Calculated properties

compound; symmetry; system; theory; remark; result
amorphous indium zinc oxide with an atomic In:Zn ratio of 1:2; -; "O atom (bonded to 2 In and 1 Zn; 3.19 Å from the defect) at an O vacancy with one H 2.5 Å away (charge -1; as H on metal; the missing O was bonded to 1 In and 3 Zn; the metals nearest to the vacant site are In at 1.6 Å, Zn at 1.8 Å, Zn at 1.8 Å, Zn at 2.1 Å and In at 3.4 Å)"; DFT (r2SCAN); "not checked against measurements; a learned potential made the glass; it may ionize in a larger cell; metals trap two of the electrons, and in HSE06 such forms are almost never as stable as charge +1; without the cell's charged background, about 0.2 eV higher per unit of positive charge; with the core hole its sign may differ"; "O 1s binding energy shift in the initial-state approximation, relative to the O mean in the pristine film -0.07 eV; initial-state chemical shift of the O 1s XPS binding energy from the same atom's defect-free value -0.28 eV"
wurtzite GaN; P63mc; Re on Ga's site, charge +3, spin 1/2, about Cs symmetry, nucleus: Re with 4 N at 1.86 to 1.88 Å, part of the defect and with the most spin; hybrid DFT (HSE06); "transition-metal guests' couplings missed their lab check; the orbital term is left out, and may be large"; anisotropic ¹⁸⁷Re hyperfine constant b (A∥ = a + 2b) -198 MHz
Cl-terminated Si0.5Ge0.5(100)-(2×1) (one Cl per dimer atom); -; one impact of a neutral 25 eV Ar atom, polar angle 0°, aim 0.1 Å from highest Si, trajectory clearing Cl at 1.9 Å above the top by 0.64 Å and Si at the top by 0.10 Å, T_slab = 0 K, depth origin at the host's highest atom, positive downward; r2SCAN molecular dynamics; one trajectory, not a mean; "shortest projectile–atom distance in the 1.2 fs snapshot 3.68 angstrom; shortest projectile–atom distance in the 7.1 fs snapshot 3.04 angstrom; shortest projectile–atom distance in the 13 fs snapshot 2.42 angstrom; shortest projectile–atom distance in the 19.3 fs snapshot 1.86 angstrom; shortest projectile–atom distance in the 25.6 fs snapshot 1.67 angstrom; shortest projectile–atom distance in the 29.6 fs snapshot 1.84 angstrom"
amorphous HfO2 surface at a coverage of 6.7 OH per nm²; -; "surface O atom (bonded to H and Hf, and to Ge of the adsorbate; 0.1 Å below the adsorbate-free surface's top heavy atom; one of 2 alike) beside intact adsorbed GeCl4, adsorbate coverage of 0.84 per nm²"; r2SCAN+rVV10; "one small patch, and a learned potential made the glass; at best metastable, as a reacted form is lower"; "length of the O–H bond 0.97 angstrom; length of the O–Hf bond 2.16 angstrom; bond length between surface O and adsorbate Ge 1.95 angstrom"
gas-phase ion-pair formation e⁻ + S(NEtMe)2 → S(NEtMe)⁻ + NEtMe⁺ (rearranged) + e⁻; -; -; B2GP-PLYP-D3(BJ)//ωB97X-D3(BJ); not checked against measurements; thermochemical threshold at 0 K 5.98 eV
the gas-phase silylation Ti(CH3)Cl3 + Si2Cl6 → Ti(SiCl3)(CH3)Cl2 + SiCl4; -; -; ωB97X-D3(BJ); -; "newly formed Ti–Si bond distance in product 1 2.51 angstrom; Ti–Si Mayer bond order in the first product (new bond) 0.90; Ti Hirshfeld charge (first product) 0.40 e; r_Si–Cl (new bond in product 2) 2.02 angstrom; MBO of the newly formed Si–Cl bond in product 2 1.25; Hirshfeld (stockholder) charge on the second product's Si atom 0.34 e"
amorphous indium zinc oxide with an atomic In:Zn ratio of 5:1; -; O atom (bonded to 4 In at 2.07 to 2.41 Å), quenched structure 5, no defects; LAK on r2SCAN geometries; "such values missed their lab check; a learned potential made the glass; the sign means little, as η is near 1"; ¹⁷O C_Q 2.48 MHz
diamond cubic elemental silicon; #227; In_Si–Cr_i complex, charge +1, spin 2, about Cs symmetry, nucleus: Cr with 9 Si at 2.52 to 2.85 Å and 1 In at 2.61 Å, part of the defect and with the most spin; PBEsol on HSE06 geometries; not checked against measurements; eQV_zz/h at the ⁵³Cr nucleus 8.18 MHz
monoclinic zirconium(IV) oxide; #14; Ni_Zr defect, spin magnetic moments of 1 and 2 μB in charge states -1 and -2, respectively; hybrid DFT (HSE06); "the host also self-traps holes; from an extrapolated curve; such barriers missed their lab check, and real ones can be far lower"; classical hole trapping barrier from configuration-coordinate potential energy curves, defect charge -2 before capture 0.04 eV
3C-gallium monophosphide; -; Sb_Ga defect, charge +2, atom: Ga with 4 P at 2.35 to 2.41 Å, 3.9 Å from the defect; PBEsol ΔSCF on r2SCAN geometries; "such values missed their lab check, which had only other elements; one k-point can split like atoms by about 0.3 eV"; binding-energy shift of the Ga 2p photoemission peak from its position in the defect-free material 0.61 eV
MoSSe bilayer on the AbA BcB-to-AbA CaC sliding path, upper layer S-Mo-Se and lower layer Se-Mo-S (bottom to top); -; compressive normal stress of 4 GPa across the layers, letters run bottom to top, capital letters denote anions; r2SCAN+rVV10; not checked against measurements; "lattice const. (fixed to the 1L value) 3.236 angstrom; absolute value of the vacuum potential step across an isolated MoSSe layer held at this lattice 0.741 V; change in the electrostatic potential offset (upper vacuum plateau minus lower) 237.2 mV; switchable vertical polarization in 2D (half the absolute difference in areal dipole density between the two states) 1.050 pC/m; sliding activation barrier E_a 38.12 meV per unit cell; sliding barrier per area ΔE/A 4.204 meV/Å^2"
zinc blende carborundum; -; Au_C defect, charge state +1; hybrid DFT (HSE06); rough, as its electronic state depends on the k-points; "interatomic separation r(Au-Si) for the 3 Si atoms closest to Au 2.31 angstrom; Au–Si distance (4th nearest Si atom) 2.32 angstrom"
fragmentation of surface-bound Al(C2H5)3 into surface-bound Al(C2H5)2 and C2H5 on IrAl(110) with Al/Ir termination and a pre-existing Ir adlayer of 15.6 atoms nm⁻²; -; in-plane cell area 1.02 nm²; harmonic transition-state theory on r2SCAN+rVV10//rev-vdW-DF2; "the same calculation in rev-vdW-DF2 missed its lab check on clean surfaces' barriers; no saddle, as the path falls straight to the products; may be too fast, as any rise to the separated fragments isn't counted"; log₁₀ of the surface reaction probability per collision from the gas phase at 300 °C 0.0
amorphous InGaZnO_x (In/Ga/Zn molar ratio 1/4/1); -; "O atom (bonded to 1 In and 2 Ga; 3.33 Å from the defect) at interstitial H (charge -1; as H on metal; nearest metals Ga at 1.5 Å, Ga at 2.6 Å, Ga at 2.6 Å, In at 2.9 Å and Zn at 3.2 Å)"; DFT (r2SCAN); "not checked against measurements; a learned potential made the glass; usually not the lowest form at this charge; includes a lasting rearrangement of the glass; without the cell's charged background, about 0.2 eV higher per unit of positive charge; with the core hole its sign may differ"; "O 1s binding energy shift in the initial-state approximation, relative to the O mean in the pristine film -0.20 eV; initial-state chemical shift of the O 1s XPS binding energy from the same atom's defect-free value 0.04 eV"
bare tetragonal SrTiO3(001), SrO-ended; -; ordered monolayer of the sulfonic acid C8H18O3S (R-SO3H → RSO3* + H*, R = octyl, H* on a surface anion); optB88-vdW on rev-vdW-DF2 geometries; this kind of calculation missed its lab check; SAM packing density with the lowest energy per adsorbate (2.2 vs 3.3 vs 4.95) 2.20 molecules/nm²
unsupported 8-cation-layer Hf0.5Zr0.5O2 (112) slab cleaved from the tetragonal P42/nmc phase; -; indices defined for lattice constants 3.6, 3.6, 5.2 Å, hafnium and zirconium occupying alternate planes, double-sided adsorption with 1 HCl per side in a 37 Å² cell; r2SCAN+rVV10; "not checked against measurements; it may have no barrier to the lower form; sensitive to the arrangement of H; only metastable"; size of the vacuum-level shift from one face to the other 0.14 eV
gaseous HfMe4; -; name: tetramethylhafnium; G0W0@ωB97X-D3(BJ)//ωB97X-D3(BJ); not checked against measurements; "E_B of occupied level 1 (numbered from the HOMO, degenerate levels grouped) 9.6 eV; E_B of occupied level 2 (numbered from the HOMO, degenerate levels grouped) 10.9 eV; E_B of occupied level 3 (numbered from the HOMO, degenerate levels grouped) 13.4 eV; E_B of occupied level 4 (numbered from the HOMO, degenerate levels grouped) 13.8 eV; E_B of occupied level 5 (numbered from the HOMO, degenerate levels grouped) 21.4 eV"
HfSiO4; I41/amd; Si on Hf's site next to a vacancy of Hf, charge 0, spin 1, about C1 symmetry, nucleus: O with 1 Si at 1.70 Å and 1 Hf at 2.38 Å, 3.08 Å from the atom with the most spin; hybrid DFT (HSE06); -; "oxygen-17 hyperfine interaction tensor eigenvalue closest to zero 44.2 MHz; ¹⁷O principal hyperfine coupling constant (middle by magnitude) 45.5 MHz; ¹⁷O A-tensor eigenvalue of largest magnitude -151 MHz; core contribution to the ¹⁷O Fermi contact term 54.8 MHz"
reaction CH3C(O)O* + O* → CH2C(O)O* + OH* on the Ir(100) surface; -; -; r2SCAN+rVV10//rev-vdW-DF2; "the same calculation in rev-vdW-DF2 missed its lab check; the barrier may be too low, as DFT didn't follow the whole path; a lower minimum lies just before the saddle"; activation energy relative to the separately adsorbed reactants 1.23 eV
A-lanthanum sesquioxide; -; Ge_La–N_O complex, charge 0, on the O site with 4 La at 2.37 to 2.45 Å, atom: O with 1 Ge at 1.81 Å and 3 La at 2.57 to 2.71 Å, 1.8 Å from the defect; HSE06 ΔSCF on r2SCAN geometries; such values missed their lab check; "O 1s BE shift referenced to the same crystallographic site in the pristine host 0.86 eV; O 1s XPS chemical shift vs. the mean of all oxygen sites in the defect-free crystal 0.99 eV"
amorphous SiO2 with 4.1 OH per nm²; -; "band of the rock of CH3 bonded to O (mixed with the bend of OH bonded to Si; 7 modes per cell) at the reacting site before the step O-H* + O-Hf(OMe)3* → (O)2Hf(OMe)2* + MeOH (earlier: Hf(OMe)4 monomer binds at O-H and loses OMe as MeOH), 1.5 nm² cell"; rev-vdW-DF2; "such values missed their lab check in r2SCAN+rVV10; one small patch, and a learned potential made the glass"; intensity-weighted ⟨ν̃_harm⟩ 1147 cm⁻¹
amorphous indium gallium oxide with an atomic In:Ga ratio of 3:1; -; "H atom (neighbours Ga at 1.54 Å (which has 3 O); nearest O at 2.26 and 2.53 Å) at an O vacancy with one H 3.9 Å away (charge 0; as H on metal; the missing O was bonded to 1 In and 2 Ga; the metals nearest to the vacant site are Ga at 1.4 Å, In at 2.2 Å, In at 2.5 Å, In at 2.6 Å and In at 3.6 Å)"; HSE06 on r2SCAN geometries; "a learned potential made the glass; this form is never the stable one in HSE06"; site-projected s spin magnetisation (PAW sphere) 0.004 electrons
amorphous gallium zinc oxide with an atomic Ga:Zn ratio of 1:2; -; O atom (bonded to 1 Ga and 3 Zn at 1.87 to 2.21 Å), quenched structure 3, no defects; r2SCAN with semicore states; "such values missed their lab check; a learned potential made the glass"; ¹⁷O C_Q 5.66 MHz
surface-fluorinated α-Al2O3(0001) having 15.3 bridge-bonded F/nm² and then taking up 2.9 HF/nm²; -; removal of one surface atom as H2O(g), surface area of 1.37 nm² per cell; rev-vdW-DF2//r2SCAN+rVV10; "not checked against measurements; a rebuilt layer, which a real surface needn't reach; an upper bound"; energy required for removal at the least strongly held site found, any ligands being taken from the surface 1.04 eV
TiN(111), with a full layer of NH in the places of the next N; -; "Cl atom (bonded to Al; accepting 2 H bonds from N) of intact adsorbed AlMe2Cl, coverage 1.08 per nm²"; r2SCAN ΔSCF on r2SCAN+rVV10 geometries; "not checked against measurements; an idealized termination; a bond of the surface opens; the hole is probably overscreened in this small cell"; "core-level Cl 2p3/2 binding-energy shift (relative to Cl bonded to Al in gaseous AlMe2Cl, after adding the adsorbate-free surface's work function) -4.08 eV; final-state (screening) part of the Cl 2p3/2 shift (relative to Cl bonded to Al in gaseous AlMe2Cl, after adding the adsorbate-free surface's work function) -1.83 eV"
bare Ta(110) surface; -; ordered monolayer of the phosphonic acid C4H11O3P (R-PO(OH)2 → RPO3* + H2, R = butyl), 3.72 × 10¹⁴ molecules/cm², 2 per cell; r2SCAN+rVV10 on rev-vdW-DF2 geometries; not checked against measurements; "per-molecule reaction energy ΔE_r (from the uncoated surface and gaseous reactant, ΔE_r < 0 favorable) -4.75 eV; surface work function prior to functionalisation 5.01 eV"
alpha-germanium; -; N_Ge–Sn_Ge complex, spin magnetic moments of 1 and 0 μB in charge states 0 and -1, respectively; hybrid DFT (HSE06); "one vibration describes it poorly; such values missed their lab check"; "ħΩ (charge 0, 0/-1 configuration coordinate) 23 meV; S_HR in charge state -1, from the geometry of charge state 0 10; ħΩ (charge -1, 0/-1 configuration coordinate) 15 meV"
(001) surface of SnF4; -; reaction Sn* + 4 F* + 3 SiI4(g) → Sn vacancy + SnFI3(g) + 3 SiFI3(g) at a top Sn atom (originally bonded to 6 F), surface area of 1.65 nm² per cell; ωB97M-V//r2SCAN+rVV10; r2SCAN+rVV10 missed its lab check on which materials etch; overall energy of reaction per atom etched 0.57 eV
the aqueous cleavage of the Nb-N bond of NbO(OH)2-NHNbO(OH)2 (a cluster model of the oxidised surface of a nitride of Nb) by H2O2 (keeping its O-O bond); -; 3 further explicit waters, etchant at 1 mol/L, a path on which the metal first binds the new group; LC-ωPBE-D3(BJ)/SMD//B3LYP-D4; "this method missed its lab check; the change with temperature is unreliable; the metal has fewer neighbors than in many solids, so may react far more easily than its film; the metal may hold too few waters; ωB97M-V's barriers on metals are below measured ones; forms with a further bridge, which can be much lower, were left out"; log10 of the Eyring rate constant per bond (s⁻¹) at 80 °C and 1 M etchant 11.4
rutile (titanium(IV) oxide); -; Os_Ti defect, charge +2, spin 1, about C2h symmetry, nucleus: O with 1 Os at 1.87 Å and 2 Ti at 2.09 to 2.10 Å, 1.87 Å from the atom with the most spin, mean of 2 alike; hybrid DFT (HSE06); -; "oxygen-17 hyperfine interaction tensor eigenvalue closest to zero 4.93 MHz; ¹⁷O principal hyperfine coupling constant (middle by magnitude) 8.91 MHz; ¹⁷O A-tensor eigenvalue of largest magnitude -17.7 MHz; core contribution to the ¹⁷O Fermi contact term 4.31 MHz"
InGaZnO4 quenched into the amorphous state at 3 K ps⁻¹; -; "Ga atom (bonded to 5 O; 3.75 Å from the defect) at an O vacancy with one H 2.2 Å away (charge -1; as H on metal; the missing O was bonded to 2 Ga and 1 Zn; the metals nearest to the vacant site are Ga at 1.6 Å, Ga at 1.6 Å, Zn at 2.1 Å, Ga at 3.2 Å and Zn at 3.4 Å)"; DFT (r2SCAN); "such values missed their lab check; a learned potential made the glass; metals trap two of the electrons, and in HSE06 such forms are almost never as stable as charge +1; the sign means little, as η is near 1"; "NQCC C_Q for Ga-71 10.8 MHz; quadrupolar asymmetry parameter η_Q 0.96"
Al0.75Sc0.25N (wurtzite), Si content 6.25% of cation sites, compensating cation vacancies 2.08% of cation sites; -; uniform switching path through layered-hexagonal, (0001) film, ε_biax = -2%, one quasirandom Al32Sc12Si3N48 cell; r2SCAN+rVV10; "this method missed its lab check; real films switch at far lower fields"; "intrinsic coercive field from max. dE/dP along the path, forward switching 34.6 MV/cm; backward intrinsic coercive field (maximum-slope estimate from the switching path) 35.9 MV/cm"